Computed values

amorphous SiO2 with 4.1 OH per nm², band of the symmetric C-H stretch of CH3 bonded to O (2 modes per cell) at the reacting site after the step O-H* + Si(nPr)(OMe)3 → O-Si(nPr)(OMe)2* + MeOH, 1.5 nm² cell | r2SCAN+rVV10 (remark: one small patch, and a learned potential made the glass; the product may have lower forms) | mean length of the stretching bonds: 1.093 Å | Cartesian force constant between the bond's two atoms (along the bond): 30.0 eV/Å²